Within RPBE, an ordered alloy with Se substituting for 1 of 16 Cu atoms in Cu (space group No. 225) (Cu15Se (neutral, Im-3m), loaded in tension along [110] with the transverse and shear stresses relaxed) (remark: not checked against measurements; earlier instabilities weren't tested) is found to have an ideal tensile strength (first maximum of the true stress) of 3.62 GPa, an ε_eng at peak tensile stress of 8.1 % and a relative change in ideal tensile strength (ITS) compared with the undoped material of -18.2 %.
Within DFT-HSE06, the P_{C}-Ti_{Si} associate in 4H-SiC (4H polytype, charge 0, spin 1/2, on the quasi-cubic site of C and the quasi-cubic site of Si, about Cs symmetry, nucleus: Si with 3 C at 1.86 to 1.87 Å and 1 P at 2.15 Å, 3.76 Å from the atom with the most spin, mean of 2 alike) (remark: not fully relaxed) is found to have a Voronoi atomic spin population ρ of 0.011 electrons, a s-projected spin magnetization within the atom's PAW sphere of 0.002 electrons, a net p-electron spin within the atom's projector augmented-wave sphere of 0.004 electrons and a d-orbital spin population in the atom's PAW sphere of 0.001 electrons.
Within r2SCAN with HSE06 band edges, As_{Y} in YAG (Y3Al5O12) (remark: the host's gap may be too narrow) is found to have an E(0/−2) - E_VBM of 4.92 eV and an E_CBM - E(0/−2) of 1.33 eV.
the reaction Ti(cyclo[CCHCHCHCH])Cl3* → TiCl3* + cyclo[CCHCHCHCH]* on Si-terminated C49-TiSi2(021) (axes a < c < b) was studied in optB88-vdW//rev-vdW-DF2 (remark: this method puts whole depositions too far uphill; the surface itself rearranges), where its reaction energy with each species adsorbed separately equals 0.22 eV.
the second saddle point for aqueous scission of the Si-C bond in Si(OH)3-CH3 by the OH⁻ anion (low-k SiCOH cluster model) (1 further explicit water, etchant at 1 mol/L, associative path; at this point: Si-C breaks and 2 H transfers) was studied in ωB97M-V/SMD//B3LYP-D4, where its Wiberg bond index of the Si–C bond to the leaving group equals 0.19, its central Si atomic charge (IAO) equals 1.89 e and its net atomic charge of the leaving C from IAO population analysis equals -1.09 e.
Within r2SCAN+rVV10, the reaction H2S(g) → SH* + H* (dissociative adsorption; SH goes to the In atom and H to the P atom) at two top atoms that face each other across a trough (bare In and bare P) on clean InP(110) (1.47 nm² cell) (remark: charges from the smooth valence density) is found to have a net Bader charge on the gas-derived atoms at the transition state of -0.21 e and a summed Bader charge of the atoms from the gas phase in the adsorbed-product state of -0.89 e.
A surface Hf atom (bonded to 6 O, and to Br of the adsorbate; 1.8 Å below the adsorbate-free surface's top heavy atom) beside the adsorbed product of the step O-HfBr3* + H2O → O-HfBr2(OH)* + HBr (earlier: HfBr4 binds at O-H and loses Br as HBr) on hydroxylated monoclinic HfO2(-111), with 2.3 terminal OH and 2.3 bridging OH per nm² (coverage 0.76 per nm²) was studied in r2SCAN ΔSCF on r2SCAN+rVV10 geometries (remark: its lab check passed, but had no case like this; the product may have lower forms; less sure for a transition metal in a compound), where its Hf 4f7/2 relative binding energy (substrate line set to zero) equals 0.12 eV, its initial-state term of ΔE_B(Hf 4f7/2) relative to the substrate line equals 0.13 eV and its final-state (screening) contribution to the Hf 4f7/2 binding energy shift from the substrate line equals -0.01 eV.
Within r2SCAN on HSE06 geometries, the Hf_{Y}-V_{O} associate in cubic Y2O3 (space group No. 206) (charge 0, spin 1/2, on the Y site with 6 O at a mean 2.28 Å, about C1 symmetry, nucleus: Hf with 5 O at 2.06 to 2.23 Å, part of the defect, 4.1 Å from the atom with the most spin) is found to have a Voronoi atomic spin population ρ of 0.059 electrons.
the gas-phase dipolar dissociation e⁻ + SbCl3·THF → SbCl2·THF⁺ + Cl⁻ + e⁻ (thf: tetrahydrofuran) was studied in PBE0-D3(BJ)//ωB97X-D3(BJ) (remark: not checked against measurements), where its minimum energy thermochemically required for the reaction at 0 K equals 6.32 eV.
Within PBEsol on r2SCAN geometries, migration of the vanadium interstitial in HfN (space group No. 225) (remark: not checked against measurements) is found to have a 3D migration barrier of 0.80 eV and a highest saddle-point energy along the V diffusion path relative to bulk V of 9.34 eV.
Sc-O bond breaking by H3PO4(aq) in Sc2O3 modeled as a Sc(OH)F(H2O)-OSc(OH)2(H2O) cluster (3 extra explicit H2O, [etchant] = 1 M, incoming ligand coordinates to the metal first) was studied in r2SCAN-D4/SMD//B3LYP-D4 (remark: this method missed its lab check; includes the metal's uptake of water; the metal may hold too few waters; forms with a further bridge, which can be much lower, were left out), where its Gibbs energy change ΔG for forming the prereaction complex from the separated reactants at 25 °C equals -125.5 kJ/mol, its Gibbs free energy of the first transition state (Sc-O bond formation) relative to the separated reactants at 25 °C equals -115.0 kJ/mol, its relative Gibbs energy of intermediate 1 (bond intact, new group other than H2O on the metal center, 25 °C, separated reactants = 0) equals -154.6 kJ/mol, its Gibbs energy at 25 °C of the second transition state, where the scandium–oxygen bond forms, referenced to infinitely separated reactants equals -132.0 kJ/mol and its second-intermediate free energy referenced to the free reactants (bond not yet broken, entering group other than water bonded to the metal, 25 °C) equals -155.2 kJ/mol.
The band of the Si-B stretch of BH2 bonded to Si and Sn (one mode per cell) at the reacting site after the step BH3(g) → BH2* + H* (at the two atoms of one dimer (bare Si and bare Sn)) on pristine Si(001)(2×1) (lateral cell size 2.4 nm²) was studied in DFT-PBEsol (remark: not checked against measurements; the product may have lower forms; rough, from few k-points), where its total in-plane IR intensity per cell (both components added) equals 32 km/mol.
Within DFT-HSE06, F on O's site next to N on O's site in ZrSiO4 (space group I41/amd) (in its lowest form at each charge) (remark: the supercell may bias an open shell's anisotropy; its two charges lie on unlike sites or axes; not checked against measurements) is found to have a thermodynamic transition level ε(+1/0) relative to the valence band maximum at a hydrostatic volumetric strain of -1.5% of 2.073 eV, a thermodynamic transition level ε(+1/0) relative to the valence band maximum at a hydrostatic volumetric strain of +1.5% of 2.102 eV, a Fermi level above E_V at which the stable charge state changes between +1 and 0, with -2% biaxial strain in the (001) plane of 2.047 eV, a Fermi level above E_V at which the stable charge state changes between +1 and 0, with +2% biaxial strain in the (001) plane of 2.099 eV, a Fermi level above E_V at which the stable charge state changes between +1 and 0, for the lowest-energy defect orientation at -1% strain under uniaxial stress along [100] of 2.115 eV and a Fermi level above E_V at which the stable charge state changes between +1 and 0, for the lowest-energy defect orientation at +1% strain under uniaxial stress along [100] of 2.128 eV.
Within r2SCAN+rVV10, Mg_2 on NH-terminated TiN(111), NH filling every site of the next N layer (best structure from the search, no reaction with the substrate) (remark: this method missed its lab check; an idealized termination) is found to have an E_b/n relative to isolated adatoms (positive = attractive) of 0.04 eV, an energy to remove one atom from the cluster as an isolated adatom of 0.08 eV, a formation energy per atom relative to the bulk metal of 0.11 eV and an average binding energy per atom of the supported cluster, free-atom reference (positive = bound) of 1.71 eV.
Cr diffusion by exchange with a vacancy in Ta2N (space group No. 162) (replacing tantalum, with a tantalum-site vacancy as its partner) was studied in DFT-r2SCAN, where its Q_Bader(Cr), lowest-energy state equals 0.68 e, its μ(Cr) in the lowest-energy state equals 2.30 Bohr magnetons, its defect-induced volume change upon relaxation, lowest-energy state equals -7.4 Å3 and its nearest chromium-nitrogen separation in the lowest-energy state equals 2.07 Å.
Within DFT-r2SCAN, an O atom (bonded to 3 Ga at 1.84 to 2.02 Å) in amorphous mixed oxide of indium, gallium and zinc in the atomic proportions 1:4:1 (undefected host, quenched structure no. 3) (remark: such values missed their lab check; a learned potential made the glass) is found to have a C_Q (e²qQ/h) of ¹⁷O of 6.24 MHz and a quadrupole asymmetry parameter η of 0.17.
C migration along the Σ5 (310)[001] symmetric tilt grain boundary in fcc Au was studied in RPBE (remark: the same calculation in r2SCAN missed its lab check), where its energy of substitutional C relative to the lowest-energy C configuration there equals 0.17 eV and its energy difference between interstitial C and the most stable state of C there equals 0.00 eV.
Within DFT-PBEsol, Pd2In (space group Pnma) (remark: not checked against measurements) is found to have a squared Drude plasma frequency (ħω_p)² along a of 11.5 eV², a (ħω_p,b)² of 25.7 eV² and a ħ²ω_p² (Drude, E ∥ c) of 39.5 eV².
Within r2SCAN with half a core hole, an O atom (of a hydroxyl; neighbours Zn at 1.98 Å (which has 4 O), Zn at 2.02 Å (4 O), Zn at 2.03 Å (4 O); H at 1.008 Å; 1.01 Å from the defect) at interstitial H (charge +1; as a hydroxyl; nearest metals Zn at 2.4 Å, Zn at 2.5 Å, Zn at 2.5 Å, Zn at 2.6 Å and Zn at 2.6 Å) in amorphous Ga-Zn-O with Ga:Zn = 1:5 (convolved with a 1 eV broadening function, energies calibrated on the observed peak of ZnO) (remark: not checked against measurements; a learned potential made the glass) is found to have an O K-edge XANES peak height (absolute cross section, peak 1 of 3) of 0.88 Mb, a σ_abs at O K-edge peak 2 of 3 of 1.56 Mb and a σ_abs at the 3rd of 3 O K-edge peaks of 0.54 Mb.
An O atom (bonded to 3 In; 3.30 Å from the defect) at an O vacancy holding one H (charge -1; as H on metal; the missing O was bonded to 4 In; nearest metals In at 2.0 Å, In at 2.2 Å, In at 2.4 Å, In at 2.6 Å and Ga at 3.4 Å) in amorphous In-Ga-O with In:Ga = 2:1 was studied in DFT-r2SCAN (remark: such values missed their lab check; a learned potential made the glass; it may ionize in a larger cell; metals trap two of the electrons, and in HSE06 such forms are almost never as stable as charge +1; includes a lasting rearrangement of the glass), where its C_Q (e²qQ/h) of ¹⁷O equals 5.51 MHz and its quadrupole asymmetry parameter η equals 0.29.
Within RPBE on r2SCAN geometries, Sn on Al's site in Ta2AlC (space group P63/mmc) (remark: not checked against measurements) is found to have a heat of solution of tin (references: bulk Sn and bulk Al) of 0.69 eV.
Within rev-vdW-DF2, RuH2(PF3)4 adsorbed on Al-terminated RuAl(100) precovered with 14.9 Al per nm² (1.61 nm² cell) (remark: the layer is metastable) is found to have a net adsorbate charge (Bader partitioning of the electron density) of -0.17 e, an adsorbate-induced work function change of -0.02 eV and a wavenumber of the stiffest harmonic adsorbate mode of 1879 cm^-1.
La,V-codoped polar orthorhombic HfO2 (Pca2₁) with 9.38% La and 9.38% V on the cation sites (fully relaxed Hf26La3V3O64 supercell, one special quasi-random structure) was studied in r2SCAN+rVV10 (remark: the polar phase is strongly distorted), where its average AIM (Bader) charge of La equals 2.15 e, its average AIM (Bader) charge of Hf equals 2.73 e, its average AIM (Bader) charge of V equals 2.34 e and its average AIM (Bader) charge of O equals -1.32 e.
Within DFT-r2SCAN, an O atom (bonded to 1 Ga and 2 Zn; 2.63 Å from the defect) at an O vacancy with one H 2.1 Å away (charge -1; as H on metal; the missing O was bonded to 1 Ga and 2 Zn; the metals nearest to the vacant site are Zn at 1.4 Å, Ga at 1.6 Å, Zn at 2.8 Å, Zn at 3.4 Å and Zn at 3.6 Å) in am-InGaZnO4 (remark: not checked against measurements; a learned potential made the glass; metals trap two of the electrons, and in HSE06 such forms are almost never as stable as charge +1; without the cell's charged background, about 0.2 eV higher per unit of positive charge; with the core hole its sign may differ) is found to have an initial-state O 1s core-level shift (CLS) from the mean O binding energy in the defect-free film of -0.33 eV and an initial-state O 1s core-level binding energy shift relative to the same atom in the defect-free structure of -0.15 eV.
An N atom (in C6H18N3Zr; bonded to 2 C and Zr; one of 2 alike) of the adsorbed product of the step Zr(NMe2)4 → Zr(NMe2)3* + NMe2* on unpassivated germanium (100) in the p(2×2) tilted-dimer structure (surface coverage 0.78 nm⁻²) was studied in PBEsol ΔSCF on r2SCAN+rVV10 geometries (remark: its lab check passed, but had no case like this; the product may have lower forms), where its N 1s BE (vs. E_vac of the adsorbate-free surface, one-point calibration to experiment) equals 403.24 eV.
Ir on Ga's site in β-Ga2O3 (space group C2/m) (charge +1, spin 1/2, on the Ga site with 6 O at a mean 2.00 Å, about Cs symmetry, nucleus: O with 3 Ga at 1.91 to 2.14 Å and 1 Ir at 1.99 Å, 1.99 Å from the atom with the most spin) was studied in DFT-HSE06, where its ¹⁷O Fermi contact term equals -1.04 MHz, its anisotropic part b of the ¹⁷O hyperfine interaction (A∥ = a_iso + 2b) equals -5.86 MHz, its ¹⁷O quadrupolar coupling constant C_Q equals 3.55 MHz, its η equals 0.88, its Voronoi atomic spin population ρ equals 0.032 electrons and its net p-electron spin within the atom's projector augmented-wave sphere equals 0.015 electrons.
Within r2SCAN+rVV10//rev-vdW-DF2, the reaction TaH(NH3)Cp2* → TaHCp2* + NH3* on N-terminated ε-TaN(10-11) (remark: this method puts whole depositions too far uphill; an adsorbate's ring lies on the surface, and has nearly left its metal) is found to have a reaction energy with each species adsorbed separately of -1.63 eV.
Within HISS, oxygen vacancy (V_O) close to the interface between amorphous SiO2 and amorphous InGaZnO4 (model 2) (0.5 Å from interface 2 on the amorphous InGaZnO4 side) (remark: one site in one model; a metastable level in HSE06; the defect moves or rebonds away from this site; the same calculation in HSE06 missed its lab check) is found to have a thermodynamic transition level ε(+1/0) relative to the valence band maximum of amorphous InGaZnO4 of 2.06 eV.
Within r2SCAN+rVV10, one O atom on free-standing graphene with a divacancy whose 4 rim atoms each carry one H (at a site where it displaces an atom of the sheet) (remark: bonds of the sheet break open) is found to have a distance along the surface normal from the sheet mid-plane of 1.38 Å, an in-plane offset d_∥ relative to the defect center of 1.10 Å, a minimum guest-to-sheet oxygen–hydrogen distance r_min of 0.97 Å and a minimum guest-to-sheet oxygen–carbon distance r_min of 1.36 Å.
The reaction Sn-O + HF → Sn-F + H-O of one molecule with one Sn-O bond in ZnSnO3 in non-crystalline form (for cleavage of an individual 2 Å Sn–O bond chosen for a low-lying transition state, target Sn bearing 5 O, departing O shared by 2 Sn and 1 Zn at 126° and 132° to that bond) was studied in r2SCAN+rVV10 (remark: this method missed its lab check on reaction energies; a learned potential made the glass; the search is unsure in glasses with a metal; the molecule falls apart with no barrier; the attacked bond doesn't fully break), where its overall reaction energy from the free gas molecule and guest-free glass to the product (negative if downhill) equals -0.26 eV.
MgCp2 adsorbed on bare hexagonal La2O3(0001) (intact molecule, surface coverage 0.83 nm^-2) was studied in r2SCAN+rVV10 (remark: partly dissociated, with a bond stretched by over 18%), where its adsorption-induced deformation energy of the surface equals 0.99 eV, its distortion energy of the adsorbate, E_dist,ads equals 2.84 eV, its adsorbate-surface interaction energy E_int at the adsorbed geometry equals -5.08 eV and its change in nonlocal dispersion energy on adsorption equals -0.63 eV.
Within HSE06 on r2SCAN geometries, a Ga atom (neighbours O at 1.87, 1.87, 1.91 and 1.97 Å; nearest metal Ga at 2.69 Å; 4.82 Å from the defect) at an O vacancy holding one H (charge 0; as H on metal; the missing O was bonded to 3 Ga; nearest metals Ga at 1.5 Å, Ga at 2.9 Å, Ga at 3.1 Å, Ga at 3.2 Å and Ga at 3.3 Å) in amorphous Ga-Zn-O with Ga:Zn = 5:1 (remark: not checked against measurements; a learned potential made the glass; this method's Ga and In couplings were 30 to 70% too small in two measured radicals; the isotropic part lacks core polarization; this form is never the stable one in HSE06) is found to have a ⁶⁹Ga isotropic HFC constant of 656 MHz, a ⁶⁹Ga hyperfine tensor principal component with the smallest absolute value of 619 MHz, a ⁶⁹Ga hyperfine principal value (intermediate in magnitude) of 624 MHz and a principal value of A(⁶⁹Ga) with the largest magnitude of 725 MHz.